DFT results

Task: estimate the r2SCAN+rVV10 result for a free-standing (111) film of 5 cation layers cut from polar orthorhombic (Pca21) HfO2 (polar axis c, with 3 HCl taken up on each face per 45 Å² cell) (remark: not checked against measurements).
Answer: mean bond length of Cl bound to 2 cations (at the polarization's positive face) 2.71 Å and mean Bader charge of Cl bound to 2 cations (at the polarization's positive face) -0.70 e

Q: What does rev-vdW-DF2 give for the band of the Hf-O stretch of OH bonded to Hf (mixed with the bend of OH bonded to Hf; the 2nd highest in wavenumber of 3 such; one mode per cell) at the reacting site before the step Hf-O-H* + TiCl4 → Hf-O-TiCl3* + HCl (earlier: HfCl4 binds at O-H and loses Cl as HCl, then H2O replaces the grafted group's Cl with OH, releasing HCl (three times)) on alpha-cristobalite SiO$_{2}$ (101) surface carrying 4.9 × 10¹⁴ single silanols/cm² (1.6 nm² surface cell) (remark: such values missed their lab check in r2SCAN+rVV10; less sure, as it couples to atoms that were held)?
A: The harmonic wavenumber is 609 cm-1.